First-principles data

We ran r2SCAN, harmonic on Ga3VO7 (space group R3m) and found that its min. optical phonon freq. at Γ (DFT-r2SCAN, neg. if imag.) is 37 cm-1, its max. phonon frequency at q = 0 (r2SCAN, without NAC) is 1014 cm-1, its minimum r2SCAN phonon frequency at cell-doubling zone-boundary points (negative if imaginary) is 54 cm-1, its wavenumber of the largest imaginary mode at the r²SCAN level (written as negative, 0 if absent) is 0 cm-1, its highest frequency in the r²SCAN phonon dispersion is 1042 cm-1 and its first moment of the normalized r2SCAN phonon density of states is 398 cm-1.